Simulation summary

compound; symmetry; system; experimental value; theory; remark; result
In3Pd2PtY3(10-10) slab; P-62m; 19.7 Å thick; -; vdW-DF; doubtful: it includes the strain energy of another functional's geometry; surface energy 1.20 J/m²
β-PbO2; P42/mnm; V substituting for Pb, 1 in 8; -; SCAN; doubtful: it includes the strain energy of another functional's geometry; substitution energy -4.77 eV
Zr2Ta3C5; I4/mmm; neutral C vacancy (next to 6 Ta), 50-atom cell; -; PBEsol; -; density of states within about 0.4 eV of the Fermi level 0.282 states/eV per atom
HfS7SeZr3; P3m1; lanthanum incorporated on the zirconium sublattice (La_Zr) (site 1 of 3), substituted fraction x = 1/9; -; HSE06+D3(BJ); -; "theoretical gap between filled and empty levels 0.000 eV; largest spin moment on one atom 0.183 μB"
AgNb6Pt; Pm-3; nickel incorporated on the platinum sublattice (Ni_Pt), substituted fraction x = 1/4; -; PBEsol; -; density of states within about 0.4 eV of the Fermi level 1.055 states/eV per atom
h-O3W; P6/mmm; tellurium incorporated on the tungsten sublattice (Te_W), substituted fraction x = 1/6; O3W (hexagonal, P6/mmm): optical gap 3.17 eV (nanostructure, hydrothermal nanosheet film grown with 20% ethanol, UV-Vis Tauc plot); HSE06; -; "theoretical widest gap near the Fermi level 1.823 eV; theoretical gap between filled and empty levels 1.823 eV"
purple plague (Al2Au); Fm-3m; hafnium incorporated on the gold sublattice (Hf_Au), substituted fraction x = 1/16; -; r2SCAN; doubtful; substitution energy 3.26 eV
ScTaS4; P2/m; sheet, 3 layers; -; vdW-DF; -; cleavage energy 0.35 J/m²
Hf2NbS10Zr2; P-3m1; neutral antisite sulfur on the hafnium sublattice (S_Hf), calculated in a cell of 45 atoms; -; r2SCAN; -; density of states within about 0.4 eV of the Fermi level 0.188 states/eV per atom
TiAlCu6; Pmm2; -; -; EAM (force field); doubtful: it relaxed to a cell whose proportions differ from the given one's by over 8%; energy of mixing from TiCu3 and AlCu3 in the Pmmn structure -2.036 meV/atom
Cd2Hg3Te5(100) slab; Imm2; 9.2 Å thick; -; HSE06; -; theoretical band gap 1.56 eV
AgBr2Cs; P4/nmm; -; -; r2SCAN; -; theoretical smallest direct gap 2.792 eV
Cd2SSe3Sn; P1; -; -; r2SCAN; -; volume 28.2 Å³ per atom
AuNi2Sn(101) slab; I4/mmm; 8.8 Å thick; -; PET-OMat-S (machine-learned potential); -; surface energy 0.94 J/m²
LaNi3Si2(10-10) slab; P63/mmc; 6.8 Å thick; -; r2SCAN; -; "mean distance to the nearest neighbour 2.372 Å; distance between the film's outermost nuclei 5.371 Å; shortest distance between two atoms 2.172 Å"
AuInSn; Cm; neutral Sn interstitial, 36-atom cell; -; optB88-vdW; -; density of states within about 0.4 eV of the Fermi level 0.364 states/eV per atom
C5Ti3VW; R3m; neutral titanium-site vacancy (v_Ti) (site 3 of 3), pure-element reservoirs, 40-atom supercell; -; r2SCAN; -; defect formation energy 7.76 eV
NiRb2S2(010) slab; Immm; 10.7 Å thick; -; HSE06; -; ionization potential 4.46 eV
CaSb(10-10) slab; P63/mmc; 12.3 Å thick; -; r2SCAN; doubtful; work function 3.12 eV
Hf2ZrSnS8; C2/m; sheet, 1 layer; -; r2SCAN+D3(BJ); -; "mean distance to the nearest neighbour 2.541 Å; height between the outermost atoms 3.051 Å; lattice constant a 3.650 Å; lattice constant b 12.70 Å"
InSe3Sn(001) slab; P-1; 21.6 Å thick; -; r2SCAN; doubtful: it includes the strain energy of another functional's geometry; surface energy 0.32 J/m²
Al6Ge2Rh; P-62m; -; -; r2SCAN; -; energy of formation -0.25 eV per atom
P4SeTe3Y4; Cm; -; -; PET-MAD-S 1.6 (machine-learned potential); -; bulk modulus 59 GPa
IrRu3(11-20) slab; P-6m2; 6.7 Å thick; -; vdW-DF-cx; -; density of states within about 0.2 eV of the Fermi level 1.302 states/eV per atom